Computed values

| crystal | system | method | remark | +2/+1 CTL referenced to the VBM of amorphous InGaZn4O7 [eV] |
|---|---|---|---|---|
| interstitial O near the interface of amorphous HfO2 on amorphous InGaZn4O7 | 0.5 Å into the amorphous InGaZn4O7 from interface 1, bonded to 2 O at charge +2, bonded to 2 Hf + 1 Zn at charge -2 | HISS | one site in one model; a metastable level in HSE06; its depth differs with its charge; the same calculation in HSE06 missed its lab check | 2.07 |